First-principles data

compound; symmetry; method; density of states N(E) averaged over approximately EF ± 0.4 eV [states/eV per atom]
Ca3Pt3Ni2PdGe6; F222, No. 22; HSE12; 0.375
Sc3GaO; P63/mmc, No. 194; r²SCAN+rVV10; 0.765